Calculated properties

r2SCAN+rVV10 with the RPA's correction run on tetragonal ordered In₀.₅Al₀.₅Sb (P-4m2, no. 115), neutral missing In atom finished: RPA-corrected E_f(V_In) = 3.25 eV
r2SCAN+rVV10 run on Ba5As3O (I4/mcm) finished: volume per atom = 32.2 A^3/atom
r2SCAN+D4 run on trigonal V₂AsTe₃I (P3m1, no. 156), (0001) surface finished: specific surface energy = 0.11 J/m2
DFT-HSE06 run on ZnSb2O4 (P42/mbc) finished: total magnetic moment per atom = 0.00 μB/atom
DFT-r2SCAN run on Ba3SrGa2Sb2O12 (Pn-3m) finished: total magnetic moment per atom = 0.00 μB/atom
DFT-r2SCAN run on tetragonal MnAlSi (manganese aluminum silicide) (I4mm, no. 107) finished: theoretical density = 5.13 g/cm³, energy relative to competing phases = 30 meV per atom, cohesive energy (E_coh) = 4.12 eV per atom
DFT-r2SCAN run on trigonal In₂Hf₄N₃ (indium hafnium nitride) (P-3m1, no. 164) finished: E_f = -1.31 eV per atom
DFT-HSE06 run on AlPO4 (P-421c) finished: calculated energy gap = 7.30 eV; vs measured: AlPO4 (phase not stated): optical gap 8.1 eV
r2SCAN+rVV10 run on PbPtBr6 (C2/c) finished: calculated energy gap = 1.75 eV
DFT-r2SCAN run on triclinic Al₁₅Ti₈IrO₄₀ (aluminum titanium iridium oxide) (P1, no. 1), (1-10) surface finished: specific surface energy = 1.20 J/m2
DD-RSH-CAM with spin-orbit coupling run on elpasolite Cs2NaLuCl6 (Fm-3m) finished: calculated minimum direct energy gap less the fundamental gap with the dielectric-dependent range-separated hybrid DD-RSH-CAM = 0.00 eV
DFT-r2SCAN run on rhombohedral CsC₆ (cesium carbide) (R-3m, no. 166) finished: volume per atom = 17.4 A^3/atom
DFT-r2SCAN run on hexagonal intermetallic Ti₂Re₃Al (P6₃/mmc, no. 194) finished: theoretical density = 11.91 g/cm³, energy relative to competing phases = 107 meV per atom, cohesive energy (E_coh) = 6.30 eV per atom, total DOS at the Fermi energy = 0.41 per eV per atom
derived from HSE06, and from the study of doping limits (r2SCAN, against HSE06's band edges) run on tetragonal CaZn₄Al₁₀Te₂₀ (calcium zinc aluminum telluride) (I-4, no. 82) finished: energy difference between the n-type and p-type doping limits = 0.07 eV
DFT-r2SCAN run on tetragonal Cd₂Nb₂O₇ (cadmium niobium oxide) (I-42d, no. 122), (301) surface finished: specific surface energy = 1.17 J/m2
G0W0@r2SCAN (with r2SCAN's spin-orbit coupling added) run on triclinic Li₂N₂H₇As (P1, no. 1) finished: calculated lowest direct energy gap at the G0W0 level including spin–orbit interaction = 3.93 eV, smallest vertical gap minus band gap by single-shot GW including spin-orbit effects = 0.06 eV
HSEsol run on tetragonal Al₂Ga₃Sc₄La₆BO₂₄ (I-4, no. 82) finished: volume per atom = 12.5 A^3/atom
DFT-r2SCAN run on tetragonal LaGeSe (P4/nmm, no. 129), (103) surface finished: E_vac − EF = 3.99 eV
DFT-r2SCAN run on tetragonal Sc₂Cu₂Sr₂BaO₅Se₂ (I4/mmm, no. 139) finished: calculated energy gap = 2.09 eV
r2SCAN+U+rVV10 run on monoclinic AgYP₂S₆ (Cc, no. 9) finished: E_f = -0.83 eV per atom
DFT-r2SCAN run on rhombohedral ordered Hf₀.₇₅Ti₀.₂₅N (R-3m, no. 166) finished: total magnetic moment per atom = 0.00 μB/atom
r2SCAN+rVV10 run on orthorhombic InOF (Pbcm, no. 57) finished: calculated direct gap Eg^dir = 1.80 eV
r2SCAN+rVV10 run on cubic Na₂HgF₄ (sodium mercury fluoride) (Fd-3m, no. 227) finished: conduction-band effective mass = 0.68 mₑ
DFT-r2SCAN run on LuTa4Re3Os2 (R-3m), (01-15) surface finished: specific surface energy = 3.02 J/m2
DFT-PBEsol run on trigonal WTaHf₃Si₃N (P-31m, no. 162), (21-30) surface finished: E_vac − EF = 4.50 eV
DFT-r2SCAN run on orthorhombic intermetallic TiV₂Tc₂Co (Cmmm, no. 65) finished: maximum on-site magnetic moment = 1.40 μ_B, magnetization = 0.16 T, absolute DOS spin polarization at EF = 62 %, E(lowest non-FM order) − E(FM) = 21 meV per magnetic atom
r2SCAN+rVV10 run on monoclinic P₄S₇ (P2₁/c, no. 14) finished: calculated energy gap = 2.68 eV
r2SCAN+D4 run on monoclinic VO₅I (P2, no. 3) finished: theoretical density = 4.48 g/cm³, energy relative to competing phases = 23 meV per atom
DFT-r2SCAN run on tetragonal WSi (tungsten silicide) (P4/nmm, no. 129) finished: calculated energy gap = 0.00 eV
DFT-HSE06 run on Na2CuVS4 (Fddd) finished: calculated energy gap = 2.14 eV
DFT-r2SCAN run on YBiAl2O6 (P21/m) finished: E_f = -2.93 eV per atom
DFT-r2SCAN run on Ba2ZnAuScO3 (P4/nmm) finished: total magnetic moment per atom = 0.00 μB/atom